[PBEsol+D3(BJ)] Cd₂HgS₃ in Imm2: computed bandgap = 0.40 eV